At the r2SCAN level, Ga$_5$ScCa$_4$O$_{13}$ [I$\bar{4}$, tetragonal] (remark: doubtful: the cells may differ in a second way, such as a distortion that only some of them made, so their differences needn't come from the stated change) shows a density of 3.589 g/cm³, a lattice constant a of 8.899 Å and a lattice constant c of 8.902 Å.